Mg2Ag5Au (space group Pbam) by r2SCAN meta-GGA → ρλ along the worst axis 10.8 ×10⁻¹⁶ Ω m²
CaTaRu2 (space group P4/mmm) by r2SCAN meta-GGA → ρλ along the worst axis 14.8 ×10⁻¹⁶ Ω m²
Sc6Ni2Rh (space group Immm) by r2SCAN meta-GGA → ρλ along the worst axis 29.0 ×10⁻¹⁶ Ω m²
Ti6CoPd5 (space group C2/m) by r2SCAN meta-GGA → ρλ along the worst axis 35.2 ×10⁻¹⁶ Ω m²
Ti2PdCuGa2 (space group P-6m2) by r2SCAN meta-GGA → ρλ along the worst axis 25.7 ×10⁻¹⁶ Ω m², spin polarization of the current -43 %
Sr2Rh5Zn12 (space group R-3m) by r2SCAN meta-GGA → ρλ along the worst axis 22.4 ×10⁻¹⁶ Ω m²
Nb14RhGa (space group Cmmm) by r2SCAN meta-GGA → ρλ along the worst axis 16.1 ×10⁻¹⁶ Ω m²
Sb4Te2Se (space group R-3m) by r2SCAN+rVV10 → ρλ along the worst axis 830 ×10⁻¹⁶ Ω m²